First-principles data

Q: What does G0W0@ωB97X-D3(BJ)//ωB97X-D3(BJ) give for gaseous Cu(nacnac)(CO) (name: carbonyl(N,N'-dimethyl-2,4-pentanediiminato)copper) (remark: not checked against measurements)?
A: The ionization energy of occupied level 7, counted from the highest, degenerate levels grouped is 10.3 eV, the ionization energy of occupied level 8, counted from the highest, degenerate levels grouped is 10.9 eV, the ionization energy of occupied level 9, counted from the highest, degenerate levels grouped is 11.2 eV, the ionization energy of occupied level 10, counted from the highest, degenerate levels grouped is 11.3 eV, the ionization energy of occupied level 11, counted from the highest, degenerate levels grouped is 12.6 eV and the ionization energy of occupied level 12, counted from the highest, degenerate levels grouped is 12.6 eV.

Q: What does G0W0@ωB97X-D3(BJ)//ωB97X-D3(BJ) give for gaseous Zr(GeH3)(NMe2)3 (name: tris(dimethylamido)(germyl)zirconium) (remark: not checked against measurements)?
A: The ionization energy of occupied level 7, counted from the highest, degenerate levels grouped is 15.2 eV, the ionization energy of occupied level 8, counted from the highest, degenerate levels grouped is 15.5 eV, the ionization energy of occupied level 9, counted from the highest, degenerate levels grouped is 15.6 eV, the ionization energy of occupied level 10, counted from the highest, degenerate levels grouped is 16.1 eV, the ionization energy of occupied level 11, counted from the highest, degenerate levels grouped is 16.6 eV and the ionization energy of occupied level 12, counted from the highest, degenerate levels grouped is 19.9 eV.

Q: What does G0W0@ωB97X-D3(BJ)//ωB97X-D3(BJ) give for gaseous Sc(NCO)3 (name: tris(isocyanato)scandium) (remark: not checked against measurements)?
A: The ionization energy of occupied level 7, counted from the highest, degenerate levels grouped is 28.5 eV and the ionization energy of occupied level 8, counted from the highest, degenerate levels grouped is 34.0 eV.

Task: estimate the G0W0@ωB97X-D3(BJ)//ωB97X-D3(BJ) result for gaseous Ta(SiH3)Cl4 (name: tetrachloro(silyl)tantalum) (remark: not checked against measurements).
Answer: ionization energy of occupied level 7, counted from the highest, degenerate levels grouped 13.1 eV, ionization energy of occupied level 8, counted from the highest, degenerate levels grouped 13.8 eV, ionization energy of occupied level 9, counted from the highest, degenerate levels grouped 13.8 eV, ionization energy of occupied level 10, counted from the highest, degenerate levels grouped 14.3 eV, ionization energy of occupied level 11, counted from the highest, degenerate levels grouped 14.8 eV and ionization energy of occupied level 12, counted from the highest, degenerate levels grouped 18.0 eV